First-principles data

At the r2SCAN, against HSE06's band edges level, P replacing S in Zn3BeAlAsS4 (P1) shows a defect's acceptor level, above the valence-band top of 0.86 eV, a defect's deepest level, from the nearer band edge of 0.86 eV, a peak energy of the acceptor's emission of 2.23 eV and a defect's classical barrier to capture of 3.99 eV. At the a hydrogen-like model (on r2SCAN+rVV10's band mass) level, As replacing Te in HgBeTe2 (I-42d) (remark: a hydrogen-like estimate) shows a defect's acceptor level, above the valence-band top of 0.02 eV and a defect's deepest level, from the nearer band edge of 0.02 eV. According to r2SCAN, against HSE06's band edges, a F vacancy defect in AgF3 (C2/c) has a defect's acceptor level, above the valence-band top of 1.39 eV and a defect's deepest level, from the nearer band edge of 0.32 eV. According to r2SCAN+rVV10, against HSE06's band edges, As replacing Se in GaSeI (Pca21) has a defect's acceptor level, above the valence-band top of 0.92 eV and a defect's deepest level, from the nearer band edge of 0.92 eV. At the r2SCAN+rVV10, against HSE06's band edges level, Li on Zn's site in Zn4SeS3 (P-43m) shows a defect's acceptor level, above the valence-band top of 0.43 eV and a defect's deepest level, from the nearer band edge of 0.43 eV. At the a hydrogen-like model (on r2SCAN+rVV10's band mass) level, H at an interstitial site in BaAg2SiTe4 (I222) (remark: a hydrogen-like estimate) shows a defect's acceptor level, above the valence-band top of 0.03 eV and a defect's deepest level, from the nearer band edge of 0.03 eV. According to r2SCAN, against HSE06's band edges, Si replacing P in Ca3Al2P4 (C2/c) has a defect's acceptor level, above the valence-band top of 0.50 eV, a defect's deepest level, from the nearer band edge of 0.50 eV, a peak energy of the acceptor's emission of 1.08 eV and a defect's classical barrier to capture of 0.83 eV. According to r2SCAN, against HSE06's band edges, Sb replacing Te in Zn2Al2Te5 (P21) has a defect's acceptor level, above the valence-band top of 1.09 eV, a defect's deepest level, from the nearer band edge of 1.09 eV, a peak of the defect's emission of 1.07 eV and a defect's classical barrier to capture of 0.87 eV.